First-principles data

Within HISS, a nearest-neighbor P<sub>Si</sub>–H<sub>i</sub> pair in 4H-silicon carbide in P6<sub>3</sub>mc, hexagonal (hexagonal Si site, spin moment 1 μB in charge state +1 and 0 μB in charge state 0, metastable in charge state 0) (remark: one charge is never the lowest (negative U); such barriers missed their lab check, and real ones can be far lower) is found to have an E<sub>b</sub> (Marcus), electron capture, q = +1 of 0.81 eV, a hole capture barrier E<sub>b</sub> (classical, CCD, initial charge state q = 0) of 0.65 eV and a Marcus hole-capture barrier, q = 0 of 0.53 eV.
isolated antimony atom on a free-standing hexagonal BN monolayer with a divacancy (adsorption geometry, 70-atom sheet under periodic boundary conditions) was studied in HSE06+rVV10 on r2SCAN+rVV10 geometries, where its HOMO level, with the atom-side vacuum level as zero equals -4.98 eV and its lowest unoccupied molecular orbital (LUMO) energy with respect to the vacuum on the atom's side of the sheet equals -3.18 eV.
Hf<sub>0.5</sub>Zr<sub>0.5</sub>O<sub>2</sub>:Be (Pca2₁, 3.12% cation-site substitution, 1.56% of O sites vacant for charge balance) (σ = 0, Zr<sub>16</sub>Hf<sub>15</sub>BeO<sub>63</sub> SQS (one configuration), homogeneous P reversal through Pbcm, O anions traversing the metal planes) was studied in HSE06 on r2SCAN+rVV10 geometries (remark: not checked against measurements), where its ΔE<sub>sw</sub> (switching barrier) equals 172.3 meV per formula unit.
HCN adsorbed on Si-terminated t-MoSi<sub>2</sub>(112) was studied in optB88-vdW//rev-vdW-DF2 (remark: the same calculation in rev-vdW-DF2 missed its lab check on binding energies; the surface itself rearranges), where its free energy of adsorption with harmonic vibrational contributions at 200 °C and 10 Pa equals -0.30 eV, its free energy of adsorption with harmonic vibrational contributions at 300 °C and 10 Pa equals -0.03 eV and its free energy of adsorption with harmonic vibrational contributions at 400 °C and 10 Pa equals 0.23 eV.
the gas-phase abstraction pathway from AlF<sub>3</sub> + CH<sub>3</sub> to AlF<sub>2</sub> + CH<sub>3</sub>F was studied in transition-state theory with Eckart tunneling on ωB97M-V//ωB97X-D3(BJ), where its high-pressure-limit log₁₀(reaction efficiency per collision) at 100 °C equals -30.0, its high-pressure-limit log₁₀(reaction efficiency per collision) at 200 °C equals -24.4, its high-pressure-limit log₁₀(reaction efficiency per collision) at 300 °C equals -20.7 and its high-pressure-limit log₁₀(reaction efficiency per collision) at 400 °C equals -18.0.
The reaction O-H* + Mo(NtBu)2(NMe2)2 → O-Mo(NtBu)2(NMe2)* + HNMe2 (Mo(NtBu)2(NMe2)2 = bis(tert-butylimido)bis(dimethylamido)molybdenum) at a full inhibitor layer of acetylacetone (enol) (bound by Hacac + OH* → C5H7O2* + H2O; 3.6 per nm²) on a-Al<sub>2</sub>O<sub>3</sub> slab with 7.2 surface OH per nm² (lateral cell area: 1.11 nm²) was studied in optB88-vdW//r2SCAN+rVV10 (remark: not checked against measurements; a surface atom is drawn up, over an unknown barrier; an unconfirmed saddle; crowded by its periodic images; one patch of a glass that a learned potential made; the slab has a lower form), where its energy barrier with respect to the adsorbed state equals 1.54 eV.
Within HSE06, a nearest-neighbor Ge<sub>Si</sub>–Si<sub>i</sub> pair in diamond cubic silicon (charge -1, spin 1/2, about Cs symmetry, nucleus: Si with 3 Si at 2.29 to 2.47 Å and 1 Ge at 2.50 Å, part of the defect, 2.5 Å from the atom with the most spin) (remark: probably depends on the cell's size; sensitive to the k-mesh; the isotropic part lacks core polarization) is found to have a ²⁹Si principal hyperfine coupling constant (smallest in magnitude) of 3.65 MHz, an intermediate-magnitude principal value of the ²⁹Si hyperfine tensor of 4.39 MHz and a largest-magnitude principal component of A(²⁹Si) of -41.8 MHz.
A Sr<sub>Y</sub> center in cubic yttrium oxide (site 8a, first coordination shell 6 × O, average site–O distance 2.28 Å) was studied in r2SCAN, where its Bader charge on Sr for defect charge state q = -1 equals 1.57 e.
Within ωB97M-V//ωB97X-D3(BJ), the gas-phase dissociation Mo(NtBu)2Cl⁻ → Mo(NtBu)2 + Cl⁻ (remark: not checked against measurements; a ground state's spin is unsure) is found to have a ΔE<sub>diss</sub>(0 K) of 2.93 eV.
A freestanding 0.43 nm thick membrane with (100) surface orientation, made of Mo<sub>3</sub>Si (trimolybdenum silicide) in Pm-3n, cubic (3-layer slab, Mo/Si-terminated on both sides, transport along the lower-conductivity in-plane <100> direction at 300 K) was studied in PBEsol on rescaled r2SCAN geometries (remark: not checked against measurements), where its ballistic electrical conductance per unit transverse length equals 5.67 G₀/nm, its ballistic conductance per unit cross-sectional area equals 1.03 ×10¹⁵ S/m², its specific ballistic conductance (G/A) divided by its bulk value equals 1.27, its fraction of bulk conductivity at the same constant scattering time equals 0.891 and its percentage of ballistic conductance carried by majority-spin electrons equals 48 %.
Within PBEsol, tetragonal (P42/nmc) ZrO<sub>2</sub> co-doped with 3.12 at.% In and 3.12 at.% Ta (cation basis) (zero pressure, one Zr<sub>30</sub>InTaO<sub>64</sub> SQS) (remark: the same calculation in r2SCAN+rVV10 missed its lab check; functionals disagree widely) is found to have an average clamped static dielectric constant of 71.9, a lowest principal static κ at fixed strain of 19.8, a middle principal static relative permittivity at fixed strain of 88.5 and an ε<sub>max</sub>^S (static, largest principal value) of 107.3.
Within PBE0-D3(BJ)/SMD//B3LYP-D4 with no outer waters and a literature proton hydration energy, the aqueous half-reaction [Ru(H2O)6]³⁺ + e⁻ ⇌ [Ru(H2O)6]²⁺ (remark: the same calculation in ωB97M-V/SMD missed its lab check; the method's mean absolute error on like measurements is 0.38 V) is found to have a standard electrode potential vs SHE of 0.78 V.
Within PBE0-D3(BJ)/SMD//B3LYP-D4 with 12 explicit outer waters, the aqueous half-reaction [VO(OH)(H2O)4]²⁺ + H⁺ + e⁻ ⇌ [VO(H2O)5]²⁺ (remark: the method's mean absolute error on like measurements is 0.19 V; a structure keeps a stray imaginary mode) is found to have a standard electrode potential vs SHE of 1.34 V.
An ordered monolayer of the phosphonic acid C6H7O3P (R-PO(OH)2 → RPO3H* + H*, R = phenyl, H* on a surface anion) on clean monoclinic WO<sub>3</sub>(001) was studied in rev-vdW-DF2 (remark: this kind of calculation missed its lab check; at one density or more, protons moved, so the layer isn't quite the equation's product), where its coverage Γ with the lowest energy per adsorbed molecule (1.84 or 3.69) equals 1.84 molecules/nm².
Within PBEsol, a Rh<sub>Si</sub> center in CoSi (cobalt monosilicide) in P2<sub>1</sub>3, cubic (remark: not checked against measurements; it's magnetic in only some functionals) is found to have an E<sub>f</sub> − E<sub>f</sub>,min for Rh sites, Co-rich limit bounded by zero native defect formation energy of 0.33 eV, an E<sub>f</sub> − E<sub>f</sub>,min for Rh sites, Si-rich limit bounded by zero native defect formation energy of 4.41 eV and a ΔE<sub>f</sub> relative to the most stable Rh site (midpoint chemical potentials) of 2.37 eV.
The etch step HCl(g) → Cl (on 1 Zn) + H (on 1 O) (HCl splitting its H-Cl bond, starting over Zn and O) on pristine wurtzite ZnO(10-10) (periodic slab with a lateral area of 1.34 nm²) was studied in r2SCAN+rVV10, where its highest occupied orbital energy of the initial slab on the absolute vacuum scale equals -5.91 eV, its lowest unoccupied level of the slab relative to the vacuum level before reaction equals -4.68 eV and its change in surface-normal dipole per cell with products adsorbed vs. the pre-reaction surface (outward positive) equals -0.40 e Å.
Within ωB97M-V//ωB97X-D3(BJ), the gas-phase dissociation Ti(iPr)(OMe)3⁺ → Ti(iPr)(OMe)2⁺ (rearranged) + OCH3 (remark: not checked against measurements) is found to have a ΔE<sub>diss</sub>(0 K) of 3.08 eV.
Within PBE0-D3(BJ)//ωB97X-D3(BJ), the gas-phase dissociative ionization e⁻ + GaMe(NMe3) → Ga(NMe3)⁺ + CH3 + 2 e⁻ (remark: not checked against measurements) is found to have a thermodynamic threshold energy at 0 K of 7.29 eV.
An O atom (neighbours Ga at 1.85 Å (which has 4 O), Zn at 2.10 Å (4 O), Zn at 2.14 Å (5 O), In at 2.22 Å (4 O); 2.32 Å from the defect) at an O vacancy (charge 0; the missing O was bonded to 2 In, 1 Ga and 1 Zn; nearest metals In at 2.0 Å, In at 2.1 Å, Ga at 2.4 Å, Zn at 2.4 Å and In at 3.2 Å) in InGaZnO<sub>4</sub> in the amorphous state was studied in LAK with a full core hole on r2SCAN geometries (remark: such values missed their lab check; a learned potential made the glass), where its O K-edge absorption onset shift relative to the same atom without the defect equals -0.22 eV and its E<sub>centroid</sub>(with defect) − E<sub>centroid</sub>(without defect) for the same atom's O K-edge absorption equals -0.48 eV.
Within r2SCAN on r2SCAN+rVV10 geometries, reacted SiH3(NiPr2) (split into C6H16NSi (on W) and H (on W)) on uncovered (110) face of tungsten (at a coverage of 0.88/nm²) (remark: other products may be lower) is found to have a work function after adsorption of 3.90 eV.
Within r2SCAN+rVV10//rev-vdW-DF2, CHC adsorbed on Ru/Si-terminated CsCl-type RuSi(110) (remark: the same calculation in rev-vdW-DF2 missed its lab check) is found to have a formation energy w.r.t. CH<sub>4</sub>(g) + H<sub>2</sub>(g) of 3.53 eV.
A Si dangling bond (backed by three Si, a model of the Pb1 centre) near the interface of SiO2 on Si(001) (0.6 Å into the Si from interface 2, total charge 0, reaction: Si• + H2 → Si-H + H) was studied in RPBE (remark: one path at one site in one model; the end is hardly a minimum; the products have a lower arrangement; the same calculation in HSE06 missed its lab check), where its E<sub>TS</sub> − E<sub>FS</sub> equals 0.02 eV and its energy of reaction (final minus initial state) equals 1.12 eV.
Ru in place of one Si atom in the top plane of the Si-terminated MnP-type RhSi(011) surface (axes chosen so that b < a < c) was studied in rev-vdW-DF2 (remark: this method missed its lab check on pure metals), where its substitution energy of Ru for Si relative to bulk Ru and bulk Si equals 3.37 eV and its energy change on moving the impurity to this site from an equivalent site 4.2 Å below the surface equals -0.60 eV.
The reaction O-[C3H9Si]* + HfCp(OMe)3 → O-Hf(C5H5)(OMe)2* + [C3H9Si]OMe (HfCp(OMe)3 = (cyclopentadienyl)trimethoxohafnium) at a full inhibitor layer of (dimethylamino)trimethylsilane (bound by SiMe3(NMe2) + H* → SiC3H9* + C2H7N; 2.8 per nm²) on amorphous SiO2 with 4.1 OH per nm² (1.45 nm² cell, gas at 10 Pa) was studied in transition-state theory on optB88-vdW//r2SCAN+rVV10 (remark: not checked against measurements; one patch of a glass that a learned potential made; the slab has a lower form; with estimated vibrations), where its log10 k<sub>fwd</sub> (k<sub>fwd</sub> in s⁻¹, adsorbed reactant) at 250 °C equals -8.5.
A Mn<sub>La</sub> center in hexagonal lanthanum oxide (μ<sub>tot</sub>(q = +4) = 2 μB, μ<sub>tot</sub>(q = +3) = 1 μB) was studied in HISS (remark: the spin is unsure; may be a broken-symmetry spin state; the host also self-traps holes; such barriers missed their lab check, and real ones can be far lower), where its hole capture barrier E<sub>b</sub> (classical, CCD, initial charge state q = +3) equals 0.01 eV and its Marcus hole-capture barrier, q = +3 equals 0.01 eV.
the encounter complex of Rh(CH<sub>2</sub>CHCH<sub>2</sub>)(CO) and HI en route to the oxidative-addition product RhH(CH<sub>2</sub>CHCH<sub>2</sub>)I(CO) in the gas phase (singlet state) was studied in r2SCAN-D4//ωB97X-D3(BJ) (remark: not checked against measurements), where its H<sub>rel</sub> (298 K, separated reactants as zero) equals -87.1 kJ mol⁻¹.
A freestanding 1.24 nm thick membrane with (111) surface orientation, made of Cu (copper) in Fm-3m, cubic (6 atomic layers thick, top surface covered by an ordered hydrogen overlayer at 9 atoms nm⁻²) was studied in r2SCAN, where its adsorbate height h_H measured from the film's topmost atom equals 0.85 angstrom and its smallest H adatom–Cu nearest-neighbour separation equals 1.70 angstrom.
W on Sc's site in L12 Al3Sc in Pm-3m was studied in PBEsol (remark: not checked against measurements), where its change in defect formation energy at -1.5% volumetric strain under hydrostatic deformation equals -87 meV, its change in defect formation energy at +1.5% volumetric strain under hydrostatic deformation equals 85 meV, its ΔE<sub>f</sub> at -2% biaxial strain in the (001) plane equals -207 meV, its ΔE<sub>f</sub> at +2% biaxial strain in the (001) plane equals 152 meV, its ΔE<sub>f</sub> at -1% strain under uniaxial stress along [100] equals -41 meV and its ΔE<sub>f</sub> at +1% strain under uniaxial stress along [100] equals 32 meV.
Within r2SCAN+rVV10, Hf<sub>0.5</sub>Zr<sub>0.5</sub>O<sub>2</sub> with the monoclinic P21/c structure, Pb acceptors on 6.25% of the cation sublattice, O-site vacancies (3.12%) providing charge compensation (zero pressure, one Hf<sub>15</sub>Zr<sub>15</sub>Pb<sub>2</sub>O<sub>62</sub> SQS) is found to have a Born effective charge Z* of Pb (average) of 3.34 e, a Born effective charge Z* of Hf (average) of 5.20 e, a Born effective charge Z* of Zr (average) of 5.26 e and a Born effective charge Z* of O (average) of -2.64 e.
the gas-phase reaction As(NMe2)3 + NH3 → As(NH2)(NMe2)2 + HNMe2 was studied in transition-state theory on ωB97M-V//PBE0-D3(BJ) (remark: not checked against measurements; the barrier from the reactants' complex may be much higher), where its log10 k<sub>eff</sub> (s⁻¹) per molecule at 100 Pa co-reactant pressure and 200 °C equals -13.0, its log10 k<sub>eff</sub> (s⁻¹) per molecule at 100 Pa co-reactant pressure and 300 °C equals -10.4 and its log10 k<sub>eff</sub> (s⁻¹) per molecule at 100 Pa co-reactant pressure and 400 °C equals -8.4.
Within PBEsol, Au_4/c-TaN(100) (clean surface, distorted cubic substrate) (energetically preferred 3D or upright adsorption geometry) (remark: the thin slab's layers came apart, and that gain counts as binding; a soft, vacancy-free slab, unlike the real crystal) is found to have a shortest intracluster Au–Au distance of 2.69 angstrom, a minimum distance to surface Ta atoms of 2.69 angstrom, a cluster net charge from Bader analysis of -1.66 e, a Hirshfeld-partitioned net spin moment on the supported cluster of 0.0 Bohr magnetons and an adhesion energy from a single-point free-cluster reference at the supported geometry (positive if bound) of 6.85 eV.
A Zr atom (bonded to 8 O at 2.01 to 2.54 Å; 2.7 Å into the orthorhombic Hf0.5Zr0.5O2 from the electrode's outer plane that the polarization points away from) in a stack of o-Hf<sub>0.5</sub>Zr<sub>0.5</sub>O<sub>2</sub> layer with TiN(111) contacts on both sides and a surplus of 5.6 O atoms per nm² was studied in LAK ΔSCF on r2SCAN geometries (remark: atoms' shifts narrowly missed their lab check; one small model of the interface; the oxide has a head-to-head domain wall; a final state screened by an electron from the metal, up to 1 eV under the poorly screened one; the oxide's binding energies are probably too high), where its E<sub>B</sub>^F(Zr 3d, solid) − E<sub>B</sub>^V(Zr 3d, ZrF<sub>4</sub> gas) equals -9.45 eV.